Computed values

| formula | symmetry | case | theory | remark | ballistic-limit G/W (chemical potential shift Δμ = -0.2 eV) [G₀/nm] | ballistic-limit G/W (chemical potential shift Δμ = -0.1 eV) [G₀/nm] | ballistic-limit G/W (chemical potential shift Δμ = +0.1 eV) [G₀/nm] | ballistic-limit G/W (chemical potential shift Δμ = +0.2 eV) [G₀/nm] |
|---|---|---|---|---|---|---|---|---|
| cubic rhodium (Rh) | Fm-3m, #225 | free-standing 1.14 nm thick (100) film, 6-layer slab at 300 K, current in the [001] direction | r2SCAN | not checked against measurements | 28.0 | 28.4 | 26.6 | 27.5 |